compound & symmetry & system & functional & calculated VBM–CBM gap [eV] \\
\hline
Fe2VF6 & P42/mnm & - & r2SCAN+rVV10 & 0.98 \\
monoclinic BeP$_2$O$_4$F$_4$ & #9 & - & r2SCAN+rVV10 & 7.00 \\
2H-MnBaO$_3$ & #194 & - & r2SCAN+rVV10 & 2.68 \\
monoclinic ZnBaLi$_2$SbAs & #12 & without spin polarization & DFT (PBE) & 0.16 \\
orthorhombic BeZnSiO$_4$ & #24 & - & HSE06 hybrid DFT & 6.05 \\
tetragonal ordered Sr$_{0.5}$Ca$_{0.5}$HfO$_3$ & #121 & - & HSE06 hybrid DFT & 5.84 \\
tetragonal FeCdS$_2$ & #122 & - & HSE06 hybrid DFT & 2.40 \\
tetragonal AlLaSi & #119 & - & r2SCAN meta-GGA & 0.00 \\
TaWB4 & P-6m2 & - & r2SCAN meta-GGA & 0.00 \\
orthorhombic MnCoO$_3$ & #65 & - & r2SCAN+U & 0.40 \\
Cs2Pb3S4 & R3 & - & HSE06 hybrid DFT & 2.84 \\
trigonal PaRbF$_6$ & #163 & - & HSE06 hybrid DFT & 6.90 \\
tetragonal LiKSe & #129 & start: r²SCAN & GW (G0W0@r2SCAN) & 4.54 \\
cubic Hf$_3$MgH$_8$ & #221 & - & HSE06 hybrid DFT & 0.00 \\
triclinic Ba$_3$P$_{14}$ & #2 & - & r2SCAN+rVV10 & 1.62 \\
LuYAl2O6 & Pmc21 & - & r2SCAN meta-GGA & 6.46 \\
tetragonal Rh$_2$USi$_2$ & #139 & - & r2SCAN meta-GGA & 0.00 \\
AlGeTe & P-3m1 & - & HSE06 hybrid DFT & 1.28 \\
KInSiS4 & I-4 & - & HSE06 hybrid DFT & 3.99 \\
tetragonal HfZnLi$_2$O$_4$ & #82 & - & HSE06 hybrid DFT & 5.20 \\
trigonal As$_3$O$_3$Br$_3$ & #162 & - & HSE06 hybrid DFT & 3.66 \\
cubic MoThCs$_2$O$_6$ & #225 & - & r2SCAN meta-GGA & 2.24 \\
rhombohedral CuScGe & #160 & without spin polarization & r2SCAN meta-GGA & 0.00 \\
triclinic Rb$_3$NiO$_6$ & #1 & - & r2SCAN+U & 0.66 \\